{"compound": "Ni9Zn3O16", "space_group": "C2", "method": "PBE+U", "net magnetic moment [μB per atom]": 0.07}
{"compound": "Mn3GaN (manganese gallium nitride)", "space_group": "Pm-3m", "method": "DFT-PBE", "net magnetic moment [μB per atom]": 0.58}